1. Ta2CSeTe (space group P3m1), C-site P (P_C), on 1 of 7 sublattice sites: rev-vdW-DF2 density of states within about 0.4 eV of the Fermi level 0.266 states/eV per atom
2. Ta8Ru (space group I4/mmm): PBEsol density of states within about 0.4 eV of the Fermi level 0.966 states/eV per atom
3. CaCu4Si3 (space group P4/mmm): HSE12 density of states within about 0.4 eV of the Fermi level 0.272 states/eV per atom
4. Pd6InSb (space group P-6m2): HSEsol density of states within about 0.4 eV of the Fermi level 0.290 states/eV per atom
5. La3Rh2CuIn3 (space group P31m), neutral In-on-La antisite, 27-atom cell: HSE12 density of states within about 0.4 eV of the Fermi level 0.447 states/eV per atom
6. VPt3 (space group P63/mmc), Pt-site Au (Au_Pt), on 1 of 18 sublattice sites: r2SCAN density of states within about 0.4 eV of the Fermi level 0.865 states/eV per atom, spin polarisation near the Fermi level 45.55 %, net spin moment of the cell 7.312 μB, largest spin moment on one atom 1.326 μB
7. Ni6BSi2 (space group P31m), neutral Ni vacancy (V_Ni) (12-fold site), simulation box of 27 atoms: r2SCAN+rVV10 density of states within about 0.4 eV of the Fermi level 0.452 states/eV per atom
8. Ta4NbMo3 (space group Pmmm), neutral Ta antisite on the Nb site (Ta_Nb), simulation box of 32 atoms: PBEsol density of states within about 0.4 eV of the Fermi level 0.912 states/eV per atom
9. BaPt3Cu2 (space group P6/mmm): HISS density of states within about 0.4 eV of the Fermi level 0.215 states/eV per atom
10. ZrZn3 (space group Pm-3m), Zr-site Sc (Sc_Zr), on 1 of 8 sublattice sites: r2SCAN density of states within about 0.4 eV of the Fermi level 0.614 states/eV per atom
11. AuAg3 (space group I4/mmm): PBEsol (remark: doubtful) density of states within about 0.4 eV of the Fermi level 0.267 states/eV per atom
12. Cr2AlC MAX phase (space group P63/mmc), Cr-site Ta (Ta_Cr), on 1 of 16 sublattice sites: LDA density of states within about 0.4 eV of the Fermi level 0.885 states/eV per atom, net spin moment of the cell 0.002 μB, largest spin moment on one atom 0.001 μB
13. Ta2Nb3Ni (space group R-3m): r2SCAN density of states within about 0.4 eV of the Fermi level 0.976 states/eV per atom
14. PtAl5 (space group I4/mcm), Co substituting for Pt, 1 in 4: SCAN (remark: doubtful) density of states within about 0.4 eV of the Fermi level 0.267 states/eV per atom
15. RuO2 (space group Pa-3), Ru-site Rh (Rh_Ru), on 1 of 8 sublattice sites: HSE06 density of states within about 0.4 eV of the Fermi level 0.236 states/eV per atom
16. MgPt7Sb2P2 (space group C2/m), Sb-site Ge (Ge_Sb), on 1 of 8 sublattice sites: HSE06 density of states within about 0.4 eV of the Fermi level 0.328 states/eV per atom
17. TiTa2Nb5 (space group I4/mmm), V substituting for Ti, 1 in 4: r2SCAN density of states within about 0.4 eV of the Fermi level 1.448 states/eV per atom
18. Ba2Ir2SnSi (space group P4mm), neutral Si vacancy, 24-atom cell: PBEsol density of states within about 0.4 eV of the Fermi level 0.670 states/eV per atom
19. TiPd5Si (space group P4/mmm), neutral Pd vacancy (11-fold site), 28-atom cell: LDA density of states within about 0.4 eV of the Fermi level 0.598 states/eV per atom
20. Cu3Sn (space group I4/mmm), Cu-site Li (Li_Cu) (site 2 of 2), on 1 of 24 sublattice sites: r2SCAN density of states within about 0.4 eV of the Fermi level 0.257 states/eV per atom
21. W2Ru5Ir (space group I4/mmm): LAK density of states within about 0.4 eV of the Fermi level 0.734 states/eV per atom
22. Ce2Ni2Al3Si5 (space group Cm): HSEsol+SOC (remark: doubtful: the average over energy may be far from the value at the Fermi level itself, and can even change the other way) density of states within about 0.4 eV of the Fermi level 0.489 states/eV per atom
23. Pd5Cu4 (space group I4/mmm): BLYP density of states within about 0.4 eV of the Fermi level 0.889 states/eV per atom
24. ScZrGa4 (space group F-43m), Zr-site W (W_Zr), on 1 of 4 sublattice sites: LDA density of states within about 0.4 eV of the Fermi level 0.387 states/eV per atom